DFT results

r2SCAN predicts that an In atom (bonded to 5 O; 3.38 Å from the defect) at an O vacancy holding one H (charge +1; as H on metal; the missing O was bonded to 2 In and 1 Ga; nearest metals Ga at 1.8 Å, In at 2.3 Å, In at 2.4 Å, Ga at 3.3 Å and Zn at 3.4 Å) in amorphous InGaZnO4 of low density (4.75 g/cm³) (remark: not checked against measurements; a learned potential made the glass; without the cell's charged background, about 0.2 eV higher per unit of positive charge; with the core hole its sign may differ) has an initial-state In 1s binding-energy shift (relative to its element's mean in the defect-free film) of 0.04 eV and an initial-state In 1s binding-energy shift (relative to the same atom without the defect) of 0.02 eV.
r2SCAN gives an In atom (bonded to 6 O; to 5 O without the defect; 3.77 Å from the defect) at interstitial H (charge -1; as H on metal; nearest metals In at 1.8 Å, In at 1.9 Å, Ga at 2.8 Å, In at 3.4 Å and Ga at 3.5 Å) in amorphous In-Ga-Zn oxide (In:Ga:Zn = 2:1:1) (remark: not checked against measurements; a learned potential made the glass; usually not the lowest form at this charge; without the cell's charged background, about 0.2 eV higher per unit of positive charge; with the core hole its sign may differ) an initial-state In 1s binding-energy shift (relative to its element's mean in the defect-free film) of 0.00 eV and an initial-state In 1s binding-energy shift (relative to the same atom without the defect) of 0.14 eV.
r2SCAN predicts that an In atom (bonded to 4 O; 3.91 Å from the defect) at interstitial H (charge -1; as H on metal; nearest metals In at 1.8 Å, In at 2.2 Å, Ga at 2.9 Å, In at 3.0 Å and Zn at 3.7 Å) in a-In–Ga–Zn–O with cation ratio In:Ga:Zn = 3:1:1 (remark: not checked against measurements; a learned potential made the glass; usually not the lowest form at this charge; includes a lasting rearrangement of the glass; without the cell's charged background, about 0.2 eV higher per unit of positive charge; with the core hole its sign may differ) has an initial-state In 1s binding-energy shift (relative to its element's mean in the defect-free film) of 0.00 eV and an initial-state In 1s binding-energy shift (relative to the same atom without the defect) of 0.13 eV.
r2SCAN gives an In atom (bonded to 6 O; to 5 O without the defect; 3.40 Å from the defect) at an O vacancy holding two H (charge 0; as two H on metals; the missing O was bonded to 1 In, 1 Ga and 2 Zn; nearest metals Ga at 1.9 Å, Zn at 2.1 Å, Zn at 2.1 Å, In at 2.4 Å and Zn at 3.3 Å) in amorphous In-Ga-Zn oxide (In:Ga:Zn = 2:1:3) (remark: not checked against measurements; a learned potential made the glass; with the core hole its sign may differ) an initial-state In 1s binding-energy shift (relative to its element's mean in the defect-free film) of 0.07 eV and an initial-state In 1s binding-energy shift (relative to the same atom without the defect) of 0.05 eV.
r2SCAN predicts that an In atom (bonded to 6 O; 2.89 Å from the defect) at interstitial H (charge -1; as a hydroxyl; nearest metals Ga at 2.5 Å, In at 2.6 Å, In at 2.9 Å, Ga at 3.0 Å and In at 3.1 Å) in amorphous In-Ga oxide (In:Ga = 3:1) (remark: not checked against measurements; a learned potential made the glass; metals trap two of the electrons, and in HSE06 such forms are almost never as stable as charge +1; without the cell's charged background, about 0.2 eV higher per unit of positive charge; with the core hole its sign may differ) has an initial-state In 1s binding-energy shift (relative to its element's mean in the defect-free film) of 0.15 eV and an initial-state In 1s binding-energy shift (relative to the same atom without the defect) of 0.06 eV.
r2SCAN gives an In atom (bonded to 5 O; 3.50 Å from the defect) at interstitial H (charge -1; as H on metal; nearest metals In at 1.7 Å, In at 2.2 Å, Zn at 2.3 Å, Zn at 3.4 Å and In at 3.5 Å) in a-In–Ga–Zn–O with cation ratio In:Ga:Zn = 10:1:1 (remark: not checked against measurements; a learned potential made the glass; usually not the lowest form at this charge; includes a lasting rearrangement of the glass; without the cell's charged background, about 0.2 eV higher per unit of positive charge; with the core hole its sign may differ) an initial-state In 1s binding-energy shift (relative to its element's mean in the defect-free film) of 0.16 eV and an initial-state In 1s binding-energy shift (relative to the same atom without the defect) of -0.03 eV.
r2SCAN predicts that an In atom (bonded to 6 O; 2.55 Å from the defect) at an O vacancy holding one H (charge +1; as H on metal; the missing O was bonded to 2 In and 2 Zn; nearest metals Zn at 1.8 Å, Zn at 1.9 Å, In at 2.0 Å, In at 2.6 Å and In at 3.7 Å) in a-In–Ga–Zn–O with cation ratio In:Ga:Zn = 4:2:3 (remark: not checked against measurements; a learned potential made the glass; without the cell's charged background, about 0.2 eV higher per unit of positive charge; with the core hole its sign may differ) has an initial-state In 1s binding-energy shift (relative to its element's mean in the defect-free film) of 0.31 eV and an initial-state In 1s binding-energy shift (relative to the same atom without the defect) of 0.21 eV.
r2SCAN gives an In atom (bonded to 6 O; 3.36 Å from the defect) at interstitial H (charge -1; as a hydroxyl; nearest metals Zn at 2.3 Å, Ga at 2.5 Å, In at 2.5 Å, Zn at 2.7 Å and Ga at 2.8 Å) in a-In–Ga–Zn–O with cation ratio In:Ga:Zn = 4:1:1 (remark: not checked against measurements; a learned potential made the glass; it may ionize in a larger cell; metals trap two of the electrons, and in HSE06 such forms are almost never as stable as charge +1; without the cell's charged background, about 0.2 eV higher per unit of positive charge; with the core hole its sign may differ) an initial-state In 1s binding-energy shift (relative to its element's mean in the defect-free film) of 0.02 eV and an initial-state In 1s binding-energy shift (relative to the same atom without the defect) of 0.15 eV.
r2SCAN gives an In atom (neighbours O at 2.05, 2.15, 2.15, 2.16 and 2.33 Å; nearest metal In at 3.16 Å; 2.83 Å from the defect) at an O vacancy (charge +2; the missing O was bonded to 3 In; nearest metals In at 2.5 Å, In at 2.7 Å, In at 2.8 Å, In at 2.9 Å and In at 3.6 Å) in amorphous In2O3 (remark: not checked against measurements; a learned potential made the glass; without the cell's charged background, about 0.2 eV higher per unit of positive charge; with the core hole its sign may differ) an initial-state In 1s binding-energy shift (relative to its element's mean in the defect-free film) of 0.46 eV and an initial-state In 1s binding-energy shift (relative to the same atom without the defect) of 0.42 eV.
r2SCAN predicts that an In atom (bonded to 5 O; 3.12 Å from the defect) at an O vacancy holding one H (charge +1; as H on metal; the missing O was bonded to 2 In and 1 Ga; nearest metals In at 2.0 Å, In at 2.1 Å, Ga at 2.8 Å, In at 3.1 Å and Ga at 3.2 Å) in non-crystalline In-Ga oxide of metal composition In:Ga = 2:1 (remark: not checked against measurements; a learned potential made the glass; includes a lasting rearrangement of the glass; without the cell's charged background, about 0.2 eV higher per unit of positive charge; with the core hole its sign may differ) has an initial-state In 1s binding-energy shift (relative to its element's mean in the defect-free film) of 0.14 eV and an initial-state In 1s binding-energy shift (relative to the same atom without the defect) of -0.12 eV.
r2SCAN gives an In atom (bonded to 5 O; 3.96 Å from the defect) at an O vacancy (charge +2; the missing O was bonded to 1 In and 3 Zn; nearest metals In at 2.3 Å, Zn at 2.4 Å, Zn at 2.5 Å, Zn at 2.7 Å and Zn at 3.3 Å) in non-crystalline In-Zn oxide of metal composition In:Zn = 1:2 (remark: not checked against measurements; a learned potential made the glass; without the cell's charged background, about 0.2 eV higher per unit of positive charge; with the core hole its sign may differ) an initial-state In 1s binding-energy shift (relative to its element's mean in the defect-free film) of 0.45 eV and an initial-state In 1s binding-energy shift (relative to the same atom without the defect) of 0.06 eV.
r2SCAN predicts that an In atom (bonded to 5 O; to 6 O without the defect; 3.36 Å from the defect) at interstitial H (charge -1; as H on metal; nearest metals Zn at 1.7 Å, Zn at 1.7 Å, Ga at 2.5 Å, Zn at 3.0 Å and Ga at 3.2 Å) in a-In–Ga–Zn–O with cation ratio In:Ga:Zn = 1:1:2 (remark: not checked against measurements; a learned potential made the glass; usually not the lowest form at this charge; without the cell's charged background, about 0.2 eV higher per unit of positive charge; with the core hole its sign may differ) has an initial-state In 1s binding-energy shift (relative to its element's mean in the defect-free film) of -0.32 eV and an initial-state In 1s binding-energy shift (relative to the same atom without the defect) of -0.27 eV.
r2SCAN gives an In atom (bonded to 5 O; 2.79 Å from the defect) at interstitial H (charge -1; as a hydroxyl; nearest metals Zn at 2.6 Å, In at 2.7 Å, In at 2.8 Å, Zn at 2.9 Å and Zn at 2.9 Å) in non-crystalline In-Zn oxide of metal composition In:Zn = 1:3 (remark: not checked against measurements; a learned potential made the glass; it may ionize in a larger cell; metals trap two of the electrons, and in HSE06 such forms are almost never as stable as charge +1; without the cell's charged background, about 0.2 eV higher per unit of positive charge; with the core hole its sign may differ) an initial-state In 1s binding-energy shift (relative to its element's mean in the defect-free film) of 0.24 eV and an initial-state In 1s binding-energy shift (relative to the same atom without the defect) of 0.02 eV.
r2SCAN predicts that an In atom (bonded to 6 O; 2.84 Å from the defect) at interstitial H (charge +1; as a hydroxyl; nearest metals Ga at 2.7 Å, In at 2.8 Å, In at 2.8 Å, In at 2.8 Å and Zn at 2.9 Å) in a-In–Ga–Zn–O with cation ratio In:Ga:Zn = 3:1:2 (remark: not checked against measurements; a learned potential made the glass; includes a lasting rearrangement of the glass; without the cell's charged background, about 0.2 eV higher per unit of positive charge; with the core hole its sign may differ) has an initial-state In 1s binding-energy shift (relative to its element's mean in the defect-free film) of 0.28 eV and an initial-state In 1s binding-energy shift (relative to the same atom without the defect) of -0.05 eV.
r2SCAN predicts that an In atom (bonded to 5 O; 2.95 Å from the defect) at an O vacancy holding two H (charge 0; as two H on metals; the missing O was bonded to 3 Ga; nearest metals Ga at 2.0 Å, Ga at 2.0 Å, Ga at 2.5 Å, Ga at 3.2 Å and Ga at 3.6 Å) in non-crystalline In-Ga oxide of metal composition In:Ga = 1:5 (remark: not checked against measurements; a learned potential made the glass; with the core hole its sign may differ) has an initial-state In 1s binding-energy shift (relative to its element's mean in the defect-free film) of 0.24 eV and an initial-state In 1s binding-energy shift (relative to the same atom without the defect) of 0.00 eV.
r2SCAN predicts that an In atom (with a share of the trapped electrons; neighbours O at 2.12, 2.18, 2.38 and 2.42 Å; nearest metal Ga at 2.64 Å; 2.2 Å from the defect) at an O vacancy holding one H (charge -1; as H on metal; the missing O was bonded to 1 In and 3 Ga; nearest metals Ga at 1.8 Å, Ga at 2.2 Å, In at 2.2 Å, Ga at 2.4 Å and Ga at 3.0 Å) in a-In–Ga–Zn–O with cation ratio In:Ga:Zn = 1:3:2 (remark: not checked against measurements; a learned potential made the glass; metals trap two of the electrons, and in HSE06 such forms are almost never as stable as charge +1; includes a lasting rearrangement of the glass; without the cell's charged background, about 0.2 eV higher per unit of positive charge; with the core hole its sign may differ) has an initial-state In 1s binding-energy shift (relative to its element's mean in the defect-free film) of 0.11 eV and an initial-state In 1s binding-energy shift (relative to the same atom without the defect) of -0.03 eV.
r2SCAN predicts that an In atom (bonded to 5 O; 2.73 Å from the defect) at an O vacancy (charge 0; the missing O was bonded to 3 In and 1 Zn; nearest metals Zn at 1.9 Å, In at 2.1 Å, In at 2.2 Å, In at 2.7 Å and Zn at 3.3 Å) in non-crystalline In-Zn oxide of metal composition In:Zn = 1:1 (remark: not checked against measurements; a learned potential made the glass; the structure isn't a minimum in HSE06; it may ionize in a larger cell; with the core hole its sign may differ) has an initial-state In 1s binding-energy shift (relative to its element's mean in the defect-free film) of 0.64 eV and an initial-state In 1s binding-energy shift (relative to the same atom without the defect) of 0.27 eV.
r2SCAN predicts that an In atom (bonded to 6 O; 3.88 Å from the defect) at an O vacancy holding one H (charge +1; as H on metal; the missing O was bonded to 4 In and 1 Zn; nearest metals Zn at 1.9 Å, In at 2.4 Å, In at 2.6 Å, In at 2.8 Å and In at 2.8 Å) in non-crystalline In-Zn oxide of metal composition In:Zn = 5:1 (remark: not checked against measurements; a learned potential made the glass; without the cell's charged background, about 0.2 eV higher per unit of positive charge; with the core hole its sign may differ) has an initial-state In 1s binding-energy shift (relative to its element's mean in the defect-free film) of 0.25 eV and an initial-state In 1s binding-energy shift (relative to the same atom without the defect) of 0.12 eV.
r2SCAN gives an In atom (bonded to 5 O; 3.71 Å from the defect) at an O vacancy (charge +2; the missing O was bonded to 1 In and 2 Ga; nearest metals Ga at 1.7 Å, Ga at 1.8 Å, In at 2.1 Å, Ga at 3.0 Å and Ga at 3.2 Å) in amorphous In-Ga oxide (In:Ga = 1:1) (remark: not checked against measurements; a learned potential made the glass; without the cell's charged background, about 0.2 eV higher per unit of positive charge; with the core hole its sign may differ) an initial-state In 1s binding-energy shift (relative to its element's mean in the defect-free film) of -0.10 eV and an initial-state In 1s binding-energy shift (relative to the same atom without the defect) of -0.15 eV.